| crystal | space group | case | functional | result |
|---|---|---|---|---|
| Ba₂VN₃ | Cmce | negative charge carriers (e⁻) | r²SCAN + SOC | Seebeck coefficient at 600 K (doping 1e+18 per cm³) -609 μV/K; Seebeck coefficient at 600 K (doping 1e+19 per cm³) -411 μV/K; Seebeck coefficient at 600 K (doping 1e+20 per cm³) -224 μV/K; Seebeck coefficient at 600 K (doping 1e+21 per cm³) -85 μV/K |
| LaZr₂Pd₉ | P4/mmm | - | DFT (r2SCAN) | resistivity at 300 K (a) 6.2 μΩ cm; resistivity at 300 K (c) 8.3 μΩ cm |
| LaPaN₂Te | I4mm | - | DFT (r2SCAN) | mean phonon frequency (La) 141 cm-1; mean phonon frequency (Pa) 128 cm-1; mean phonon frequency (N) 450 cm-1; mean phonon frequency (Te) 84 cm-1 |
| Y₃ONTe₂ | Pnma | - | DFT (r2SCAN) | highest phonon frequency 634 cm-1; highest longitudinal phonon frequency at gamma 634 cm-1; mean phonon frequency 223 cm-1; Debye temperature of the mean phonon frequency 427 K; widest phonon gap 87 cm-1; zero point energy 41.4 meV/atom |